| Compound | Space group | Functional | Result |
|---|---|---|---|
| orthorhombic Ga10Si2O19 | Cmc21 | r2SCAN | distance between the nearest silicon and oxygen atoms 1.61 angstrom; distance between the nearest gallium and oxygen atoms 1.79 angstrom |
| cubic NiRhPdGa | F-43m | r2SCAN | distance between the nearest nickel and palladium atoms 2.58 angstrom; distance between the nearest nickel and rhodium atoms 2.58 angstrom; distance between the nearest rhodium and gallium atoms 2.58 angstrom |
| Li3Ge2Cl7 | Cmc21 | r2SCAN | distance between the nearest lithium and chlorine atoms 2.37 angstrom; distance between the nearest germanium and chlorine atoms 2.38 angstrom |
| C10H16MnO9S | P21 | r²SCAN+rVV10 | distance between the nearest hydrogen and oxygen atoms 0.97 angstrom; distance between the nearest hydrogen and carbon atoms 1.08 angstrom; distance between the nearest carbon and oxygen atoms 1.25 angstrom; smallest carbon–carbon separation d_min 1.39 angstrom; distance between the nearest carbon and sulfur atoms 1.77 angstrom; distance between the nearest manganese and oxygen atoms 2.14 angstrom |
| tetragonal CaLa | P4/nmm | r2SCAN | smallest lanthanum–lanthanum separation d_min 3.71 angstrom; smallest calcium–calcium separation d_min 3.84 angstrom |
| Li2Cu3(SeO3)2(SeO4)2 | C2/c | r2SCAN | distance between the nearest selenium and oxygen atoms 1.64 angstrom; distance between the nearest copper and oxygen atoms 1.90 angstrom; distance between the nearest lithium and oxygen atoms 1.99 angstrom |
| rhombohedral Fe3Co5 | R-3m | r2SCAN | distance between the nearest iron and cobalt atoms 2.44 angstrom; smallest cobalt–cobalt separation d_min 2.45 angstrom |
| orthorhombic Ba2GaTeS5 | Cmc21 | r²SCAN+rVV10 | distance between the nearest gallium and sulfur atoms 2.25 angstrom; distance between the nearest tellurium and sulfur atoms 2.43 angstrom; distance between the nearest barium and sulfur atoms 3.10 angstrom |
| orthorhombic RbLuCdSe3 | Cmcm | r²SCAN+rVV10 | distance between the nearest cadmium and selenium atoms 2.58 angstrom; distance between the nearest lutetium and selenium atoms 2.85 angstrom; distance between the nearest rubidium and selenium atoms 3.43 angstrom |
| NaEu(SO4)2 | P21/m | r2SCAN | distance between the nearest sulfur and oxygen atoms 1.45 angstrom; distance between the nearest europium and oxygen atoms 2.34 angstrom; distance between the nearest sodium and oxygen atoms 2.34 angstrom |
| Rb5ICl4 | C2/m | r²SCAN+rVV10 | distance between the nearest rubidium and chlorine atoms 3.25 angstrom; distance between the nearest rubidium and iodine atoms 3.51 angstrom |
| tetragonal MgTaVO6 | P42nm | r2SCAN | distance between the nearest vanadium and oxygen atoms 1.85 angstrom; distance between the nearest tantalum and oxygen atoms 1.94 angstrom; distance between the nearest magnesium and oxygen atoms 2.05 angstrom |
| orthorhombic NpI3Br | Cmcm | r²SCAN+rVV10 | distance between the nearest neptunium and bromine atoms 2.65 angstrom; distance between the nearest neptunium and iodine atoms 2.90 angstrom |
| tetragonal FrClF3 | I4/mmm | r2SCAN | distance between the nearest chlorine and fluorine atoms 1.82 angstrom; distance between the nearest francium and fluorine atoms 3.40 angstrom |
| AuTi4N3 | P63/mmc | r2SCAN | distance between the nearest titanium and nitrogen atoms 2.06 angstrom; distance between the nearest gold and titanium atoms 2.85 angstrom |
| LiCrVO4 | Imma | r²SCAN+U | distance between the nearest vanadium and oxygen atoms 1.88 angstrom; distance between the nearest lithium and oxygen atoms 1.95 angstrom; distance between the nearest chromium and oxygen atoms 1.98 angstrom |
| triclinic Ag6S2F3 | P-1 | r2SCAN | distance between the nearest silver and fluorine atoms 2.14 angstrom; distance between the nearest silver and sulfur atoms 2.40 angstrom |
| orthorhombic Rh5Ga2Ge | Pbam | r2SCAN | distance between the nearest rhodium and germanium atoms 2.42 angstrom; distance between the nearest rhodium and gallium atoms 2.50 angstrom |
| monoclinic Sc4CBr4Cl | C2/m | r²SCAN+rVV10 | distance between the nearest scandium and carbon atoms 2.20 angstrom; distance between the nearest scandium and bromine atoms 2.66 angstrom; distance between the nearest scandium and chlorine atoms 2.81 angstrom |
| Mg3TaRh4 | R-3m | r2SCAN | distance between the nearest tantalum and rhodium atoms 2.59 angstrom; distance between the nearest magnesium and rhodium atoms 2.65 angstrom |
| monoclinic Fe4O5F3 | Pc | r²SCAN+U | distance between the nearest iron and oxygen atoms 1.85 angstrom; distance between the nearest iron and fluorine atoms 1.97 angstrom |
| hexagonal Cs4Li2BiSb | P-6m2 | r²SCAN+rVV10 | distance between the nearest lithium and bismuth atoms 3.16 angstrom; distance between the nearest lithium and antimony atoms 3.16 angstrom; distance between the nearest cesium and antimony atoms 3.79 angstrom; distance between the nearest cesium and bismuth atoms 3.82 angstrom |
| FrPbAs | R3m | r²SCAN+rVV10 | distance between the nearest lead and arsenic atoms 2.84 angstrom; distance between the nearest francium and arsenic atoms 3.54 angstrom |
| monoclinic NaPb2NpBr8 | P2/m | r²SCAN+rVV10 | distance between the nearest neptunium and bromine atoms 2.89 angstrom; distance between the nearest lead and bromine atoms 2.93 angstrom; distance between the nearest sodium and bromine atoms 2.95 angstrom |